Simulation summary

According to r2SCAN meta-GGA, CuSrO₂ in Cmmm has an electronic DOS in a window of about ±0.2 eV centered on the Fermi energy of 0.446 states/eV per atom.
According to DFT (PBEsol), AlCd₂LiSe₄ in I4̄ has a bulk elastic modulus of 45 GPa.